Task: estimate the MACE-MPA-0 (machine-learned potential) result for Rb4Cd2PbSn (Amm2).
Answer: polycrystalline shear modulus in the Voigt-Reuss-Hill approximation 5.31 GPa, Hill Young's modulus E_H 13.49 GPa, largest normal-mode wavenumber at the simulation cell's Brillouin-zone center 153.6 cm-1, Poisson's ratio from the Hill-averaged bulk and shear moduli 0.271, polycrystalline longitudinal elastic wave velocity v_l 1.997 km s⁻¹ and polycrystalline transverse sound velocity 1.119 km s⁻¹

Q: What does PET-OMAD-S (machine-learned potential) give for CaInClBr2 (Cmcm)?
A: The polycrystalline shear modulus in the Voigt-Reuss-Hill approximation is 9.76 GPa, the Hill Young's modulus E_H is 25.61 GPa, the Poisson's ratio from the Hill-averaged bulk and shear moduli is 0.311, the polycrystalline longitudinal elastic wave velocity v_l is 3.023 km s⁻¹, the polycrystalline transverse sound velocity is 1.582 km s⁻¹ and the Debye temperature (elastic) is 169.9 K.

Task: estimate the PET-OMAD-S (machine-learned potential) result for Ta2InSe2S2 (Imm2).
Answer: polycrystalline shear modulus in the Voigt-Reuss-Hill approximation 27.77 GPa, Hill Young's modulus E_H 69.43 GPa, Poisson's ratio from the Hill-averaged bulk and shear moduli 0.250, polycrystalline longitudinal elastic wave velocity v_l 3.319 km s⁻¹, polycrystalline transverse sound velocity 1.916 km s⁻¹ and Debye temperature (elastic) 226.3 K

Task: estimate the Stillinger-Weber (force field) result for CdHg3S2TeSe (Amm2).
Answer: polycrystalline shear modulus in the Voigt-Reuss-Hill approximation 21.53 GPa, Hill Young's modulus E_H 57.14 GPa, largest normal-mode wavenumber at the simulation cell's Brillouin-zone center 342.9 cm-1, excess enthalpy over a mechanical mixture of Amm2 CdHg3S2Te2 and Amm2 CdHg3S2Se2 17.26 meV per atom, Poisson's ratio from the Hill-averaged bulk and shear moduli 0.327 and polycrystalline longitudinal elastic wave velocity v_l 3.374 km s⁻¹

Task: estimate the MACE-MPA-0 (machine-learned potential) result for Sc4CrCuC4 (Cm).
Answer: polycrystalline shear modulus in the Voigt-Reuss-Hill approximation 67.51 GPa, Hill Young's modulus E_H 170.5 GPa, largest normal-mode wavenumber at the simulation cell's Brillouin-zone center 709.3 cm-1, excess enthalpy over a mechanical mixture of C2/m Sc2CuC2 and C2/m Sc2CrC2 -47.95 meV per atom, Poisson's ratio from the Hill-averaged bulk and shear moduli 0.263 and polycrystalline longitudinal elastic wave velocity v_l 7.038 km s⁻¹

Q: What does PET-OMat-S (machine-learned potential) give for Sc4SbTeS3 (Cm)?
A: The polycrystalline shear modulus in the Voigt-Reuss-Hill approximation is 37.36 GPa, the Hill Young's modulus E_H is 92.91 GPa, the largest normal-mode wavenumber at the simulation cell's Brillouin-zone center is 289.8 cm-1, the excess enthalpy over a mechanical mixture of C2/m Sc4SbTe4 and C2/m Sc4SbS4 is 8.693 meV per atom, the Poisson's ratio from the Hill-averaged bulk and shear moduli is 0.243 and the polycrystalline longitudinal elastic wave velocity v_l is 5.112 km s⁻¹.

Q: What does EAM (force field) give for Fe6Co5NiPt2 (Amm2)?
A: The polycrystalline shear modulus in the Voigt-Reuss-Hill approximation is 73.36 GPa, the Hill Young's modulus E_H is 196.7 GPa, the largest normal-mode wavenumber at the simulation cell's Brillouin-zone center is 328.8 cm-1, the excess enthalpy over a mechanical mixture of I4mm Fe3Co3Pt and I4mm Fe3Ni3Pt is -0.110 meV per atom, the Poisson's ratio from the Hill-averaged bulk and shear moduli is 0.340 and the polycrystalline longitudinal elastic wave velocity v_l is 5.213 km s⁻¹.

Task: estimate the MACE-MPA-0 (machine-learned potential) result for Sc2SiO5 (I41/amd).
Answer: polycrystalline shear modulus in the Voigt-Reuss-Hill approximation 85.07 GPa, Hill Young's modulus E_H 216.1 GPa, elastic stiffness constant C11 322.1 GPa, elastic stiffness constant C12 111.1 GPa, elastic stiffness constant C13 95.24 GPa and elastic stiffness constant C33 201.3 GPa

Task: estimate the PET-MAD-S 1.6 (machine-learned potential) result for Sc2CuAuGa2 (Pmc21).
Answer: polycrystalline shear modulus in the Voigt-Reuss-Hill approximation 47.97 GPa, Hill Young's modulus E_H 123.2 GPa, largest normal-mode wavenumber at the simulation cell's Brillouin-zone center 251.2 cm-1, excess enthalpy over a mechanical mixture of Pnma ScCuGa and Pnma ScAuGa -0.223 meV per atom, Poisson's ratio from the Hill-averaged bulk and shear moduli 0.284 and polycrystalline longitudinal elastic wave velocity v_l 4.510 km s⁻¹

Task: estimate the PET-OMat-S+D3(BJ) (machine-learned potential) result for Al2AsSb (P3m1).
Answer: polycrystalline shear modulus in the Voigt-Reuss-Hill approximation 31.23 GPa, Hill Young's modulus E_H 80.15 GPa, elastic stiffness constant C11 105.2 GPa, elastic stiffness constant C12 43.50 GPa, elastic stiffness constant C13 32.80 GPa and elastic stiffness constant C33 126.1 GPa

Q: What does PET-OMAD-S (machine-learned potential) give for Sr2AlGeP (P21/m)?
A: The polycrystalline shear modulus in the Voigt-Reuss-Hill approximation is 19.65 GPa, the Hill Young's modulus E_H is 49.35 GPa, the Poisson's ratio from the Hill-averaged bulk and shear moduli is 0.255, the polycrystalline longitudinal elastic wave velocity v_l is 4.043 km s⁻¹, the polycrystalline transverse sound velocity is 2.317 km s⁻¹ and the Debye temperature (elastic) is 253.1 K.

Task: estimate the PET-MAD-S 1.6 (machine-learned potential) result for K4HfTi3S8 (R-3m).
Answer: polycrystalline shear modulus in the Voigt-Reuss-Hill approximation 34.82 GPa, Hill Young's modulus E_H 87.50 GPa, elastic stiffness constant C11 113.2 GPa, elastic stiffness constant C12 36.12 GPa, elastic stiffness constant C13 32.13 GPa and elastic stiffness constant C33 111.7 GPa